Computed values

Compound & System & Theory & Remark & Result \\
\hline
amorphous Ga2O3 & O atom (bonded to 3 Ga; 3.85 Å from the defect) (the lower in coupling of 2 such) at an O vacancy (charge +2; the missing O was bonded to 3 Ga; nearest metals Ga at 1.7 Å, Ga at 2.1 Å, Ga at 2.8 Å, Ga at 3.1 Å and Ga at 3.6 Å) & LAK on r²SCAN geometries & such values missed their lab check; a learned potential made the glass; includes a lasting rearrangement of the glass & electric quadrupole coupling constant C_Q of the O-17 nucleus 5.08 MHz \\
β-Si3N4(0001) surface bearing 6.0 OH and 6.0 NH per square nanometer & ordered monolayer of the aminosilane C10H16F9NSi (O-H* + R-SiMe2(NMe2) → O-SiMe2R* + HNMe2, R = 1H,1H,2H,2H-perfluorohexyl), 2 molecules/nm², 1 per cell & BEEF-vdW on rev-vdW-DF2 geometries & not checked against measurements; the uncoated surface has a lower, rebuilt form & reaction energy per molecule relative to the uncoated surface and gas-phase molecules (negative = favorable) -1.29 eV \\